First-principles data

r²SCAN+rVV10 gives polar orthorhombic (Pca21) ZrO2 with Al on 6.25% of the cation sites and compensating vacancies on 1.56% of the O sites ((111) film at +2% biaxial strain, one quasi-random Zr30Al2O63 cell, uniform polarization reversal with oxygen crossing the cation planes, through Pbcm) (remark: the polar phase is strongly distorted) an anion switching displacement relative to the cations (mean) of 0.861 Å and an effective anion charge averaged over the switching path of -2.03 e. r²SCAN+rVV10 predicts that polar orthorhombic (Pca21) ZrO2 with Mg on 3.12% of the cation sites and compensating vacancies on 1.56% of the O sites ((001) film at +2% biaxial strain, one quasi-random Zr31MgO63 cell, uniform polarization reversal with the polar and spacer layers swapping roles) has an anion switching displacement relative to the cations (mean) of 0.489 Å and an effective anion charge averaged over the switching path of -1.89 e. r²SCAN+rVV10 predicts that polar orthorhombic (Pca21) Hf0.5Zr0.5O2 with Ga on 12.5% of the cation sites and Nb on 12.5% of the cation sites (stress-free, one quasi-random Hf12Zr12Ga4Nb4O64 cell, uniform polarization reversal through the tetragonal structure) (remark: the tetragonal structure is distorted) has an anion switching displacement relative to the cations (mean) of 0.362 Å and an effective anion charge averaged over the switching path of -1.96 e. r²SCAN+rVV10 gives ZrO2:Sn (Pca2₁, Sn on 12.5% of cation sites) (stress-free, one quasi-random Zr28Sn4O64 cell, uniform polarization reversal with the polar and spacer layers swapping roles) an anion switching displacement relative to the cations (mean) of 0.524 Å and an effective anion charge averaged over the switching path of -1.94 e. r²SCAN+rVV10 gives wurtzite Al0.67Sc0.33N alloyed with In at 16.7% of the cation sites (stress-free, one quasi-random Al24Sc16In8N48 cell, uniform polarization reversal through the layered hexagonal structure) an anion switching displacement relative to the cations (mean) of 1.109 Å and an effective anion charge averaged over the switching path of -3.02 e. r²SCAN+rVV10 gives wurtzite Al0.67Sc0.33N co-doped with Mg (2.08% of cation sites) and Ti (2.08% of cation sites) (stress-free, one quasi-random Al30Sc16TiMgN48 cell, uniform polarization reversal through the layered hexagonal structure) an anion switching displacement relative to the cations (mean) of 1.031 Å and an effective anion charge averaged over the switching path of -3.03 e. r²SCAN+rVV10 predicts that Mo-doped polar orthorhombic (Pca2_1) HfO2 with Mo on 12.5% of the cation sites and compensating vacancies on 6.25% of the cation sites (stress-free, one quasi-random Hf26Mo4O64 cell, uniform polarization reversal with the polar and spacer layers swapping roles) has an anion switching displacement relative to the cations (mean) of 0.479 Å and an effective anion charge averaged over the switching path of -1.86 e. r²SCAN+rVV10 predicts that O-deficient orthorhombic Pca2_1 HfO2 with uncompensated vacancies on 1.56% of the O sites ((001) film at -2% biaxial strain, Hf32O63 cell, uniform polarization reversal with the polar and spacer layers swapping roles) has an anion switching displacement relative to the cations (mean) of 0.601 Å and an effective anion charge averaged over the switching path of -2.05 e.